Calculated properties

We ran HSE06 + spin-orbit coupling on Cd2Si2As3P (C2) and found that its n$_i$(900 K) is 7.8e+14 per cm³. We ran HSE06 + spin-orbit coupling on PbCl2-type thorium disulfide and found that its n$_i$(900 K) is 1.2e+15 per cm³. When BiP$_5$ (P2$_1$/m, monoclinic) is calculated with r2SCAN + spin-orbit coupling (remark: The undoped crystal's own electrons and holes change the coefficient by 10 μV/K or more up to 10²⁰ per cm³ at 300 K, up to 10²⁰ at 600 K and up to 10²⁰ at 900 K, and the second set's often at heavier doping and lower temperature too. Those values, of which some even have their sign reversed, hang on the overlap, and on giving electrons and holes the same relaxation time. r2SCAN can close a real gap. HSE06 gives these bands no gap), the n$_i$(300 K) is 1.2e+20 per cm³, the n$_i$(600 K) is 1.7e+20 per cm³ and the n$_i$(900 K) is 2.3e+20 per cm³. When LaOS (Cmce) is calculated with r2SCAN + spin-orbit coupling, the n$_i$(900 K) is 4.4e+15 per cm³. We ran HSE06 + spin-orbit coupling on BaAu2SnSeS3 (P1) and found that its n$_i$(900 K) is 6e+15 per cm³. We ran r2SCAN + spin-orbit coupling on BaHfS3 (Pnma) and found that its n$_i$(900 K) is 1.9e+16 per cm³. When Cu2C3N3H3I2 (Cmc21) is calculated with r2SCAN + spin-orbit coupling (remark: The undoped crystal's own electrons and holes change the coefficient by 10 μV/K or more up to 10¹⁹ per cm³ at 900 K, and the second set's often at heavier doping and lower temperature too. Those values hang on the gap, and on giving electrons and holes the same relaxation time. r2SCAN usually makes a gap too narrow. HSE06 gives these bands a gap of 2.00 eV), the n$_i$(600 K) is 2.7e+16 per cm³ and the n$_i$(900 K) is 1.5e+18 per cm³. When Yb$_4$Mg$_3$H$_{14}$ (P$\bar{6}$2m, hexagonal) is calculated with r2SCAN + spin-orbit coupling (remark: The undoped crystal's own electrons and holes change the coefficient by 10 μV/K or more up to 10¹⁹ per cm³ at 300 K, up to 10²¹ at 600 K and up to 10²¹ at 900 K, and the second set's often at heavier doping and lower temperature too. Those values, of which some even have their sign reversed, hang on the gap, and on giving electrons and holes the same relaxation time. r2SCAN usually makes a gap too narrow. HSE06 gives these bands a gap of 1.83 eV; The holes are so heavy that they may hop rather than move in bands, which the calculation assumes), the n$_i$(300 K) is 5.6e+17 per cm³, the n$_i$(600 K) is 7e+19 per cm³ and the n$_i$(900 K) is 4.2e+20 per cm³. We ran HSE06 + spin-orbit coupling on Ba$_3$AsN (C2/m, monoclinic) and found that its n$_i$(900 K) is 4e+15 per cm³. When Cu$_3$NbSe$_3$S (R3m, rhombohedral) is calculated with r2SCAN + spin-orbit coupling, the n$_i$(900 K) is 1.9e+16 per cm³. We ran r2SCAN + spin-orbit coupling on CsAuSe3 (C2/c) (remark: The undoped crystal's own electrons and holes change the coefficient by 10 μV/K or more up to 10¹⁸ per cm³ at 900 K, and the second set's often at heavier doping and lower temperature too. Those values hang on the gap, and on giving electrons and holes the same relaxation time. r2SCAN usually makes a gap too narrow. HSE06 gives these bands a gap of 1.71 eV) and found that its n$_i$(600 K) is 3.9e+14 per cm³ and its n$_i$(900 K) is 6e+16 per cm³. When β-cadmium orthotellurate is calculated with r2SCAN + spin-orbit coupling (remark: The undoped crystal's own electrons and holes change the coefficient by 10 μV/K or more up to 10¹⁸ per cm³ at 900 K, and the second set's often at heavier doping and lower temperature too. Those values hang on the gap, and on giving electrons and holes the same relaxation time. r2SCAN usually makes a gap too narrow. HSE06 gives these bands a gap of 2.44 eV), the n$_i$(900 K) is 3.3e+16 per cm³. When Hf$_2$CuGe$_4$ (Cmcm, orthorhombic) is calculated with r2SCAN + spin-orbit coupling (remark: The undoped crystal's own electrons and holes change the coefficient by 10 μV/K or more up to 10²¹ per cm³ at 300 K, up to 10²¹ at 600 K and up to 10²¹ at 900 K, and the second set's often at heavier doping and lower temperature too. Those values hang on the overlap, and on giving electrons and holes the same relaxation time), the n$_i$(300 K) is 3.8e+21 per cm³, the n$_i$(600 K) is 3.8e+21 per cm³ and the n$_i$(900 K) is 3.9e+21 per cm³. We ran HSE06 + spin-orbit coupling on ordered Cd$_{0.5}$Zn$_{0.5}$Te (P3m1, trigonal) and found that its n$_i$(900 K) is 2.5e+15 per cm³. We ran HSE06 + spin-orbit coupling on BaNiO3-type barium zirconium selenide and found that its n$_i$(300 K) is 2.5e+18 per cm³, its n$_i$(600 K) is 1.3e+19 per cm³ and its n$_i$(900 K) is 3.5e+19 per cm³. When Y4N2Se2S (C2/m) is calculated with r2SCAN + spin-orbit coupling, the n$_i$(900 K) is 3e+15 per cm³. When Cu2 Hg1 S2 Sn1 Te2 (#42) is calculated with r2SCAN + spin-orbit coupling (remark: The undoped crystal's own electrons and holes change the coefficient by 10 μV/K or more up to 10²⁰ per cm³ at 300 K, up to 10²⁰ at 600 K and up to 10²¹ at 900 K, and the second set's often at heavier doping and lower temperature too. Those values, of which some even have their sign reversed, hang on the overlap, and on giving electrons and holes the same relaxation time. r2SCAN can close a real gap. HSE06 gives these bands a gap of 0.23 eV), the n$_i$(300 K) is 3.8e+19 per cm³, the n$_i$(600 K) is 5.9e+19 per cm³ and the n$_i$(900 K) is 9.4e+19 per cm³. We ran HSE06 + spin-orbit coupling on Ag$_2$HgGeTe$_3$S (Cm, monoclinic) and found that its n$_i$(300 K) is 1.6e+13 per cm³, its n$_i$(600 K) is 2.8e+16 per cm³ and its n$_i$(900 K) is 5.7e+17 per cm³. When BaPd2As2 (P4/mmm) is calculated with r2SCAN + spin-orbit coupling (remark: The undoped crystal's own electrons and holes change the coefficient by 10 μV/K or more up to 10²¹ per cm³ at 300 K, up to 10²¹ at 600 K and up to 10²¹ at 900 K, and the second set's often at heavier doping and lower temperature too. Those values, of which some even have their sign reversed, hang on the overlap, and on giving electrons and holes the same relaxation time. r2SCAN can close a real gap), the n$_i$(300 K) is 4.7e+21 per cm³, the n$_i$(600 K) is 4.7e+21 per cm³ and the n$_i$(900 K) is 4.7e+21 per cm³. When CaPo (Fm-3m) is calculated with HSE06 + spin-orbit coupling, the n$_i$(600 K) is 3.2e+14 per cm³ and the n$_i$(900 K) is 3e+16 per cm³. We ran HSE06 + spin-orbit coupling on BiAsSe$_3$ (P2$_1$/m, monoclinic) and found that its n$_i$(600 K) is 9.9e+16 per cm³ and its n$_i$(900 K) is 2.1e+18 per cm³. We ran r2SCAN + spin-orbit coupling on Rh2UO6 (P42/mnm) (remark: The undoped crystal's own electrons and holes change the coefficient by 10 μV/K or more up to 10¹⁹ per cm³ at 600 K and up to 10²⁰ at 900 K, and the second set's often at heavier doping and lower temperature too. Those values hang on the gap, and on giving electrons and holes the same relaxation time. r2SCAN usually makes a gap too narrow. HSE06 gives these bands a gap of 1.95 eV) and found that its n$_i$(300 K) is 4.8e+16 per cm³, its n$_i$(600 K) is 1.8e+19 per cm³ and its n$_i$(900 K) is 1.5e+20 per cm³. We ran r2SCAN + spin-orbit coupling on chalcopyrite MgSnSb$_2$ (remark: The undoped crystal's own electrons and holes change the coefficient by 10 μV/K or more up to 10¹⁹ per cm³ at 900 K, and the second set's often at heavier doping and lower temperature too. Those values hang on the gap, and on giving electrons and holes the same relaxation time. r2SCAN usually makes a gap too narrow. HSE06 gives these bands a gap of 0.85 eV) and found that its n$_i$(600 K) is 3.3e+16 per cm³ and its n$_i$(900 K) is 8.3e+17 per cm³. We ran HSE06 + spin-orbit coupling on CuSnIrS4 (Imma) and found that its n$_i$(900 K) is 7.9e+15 per cm³.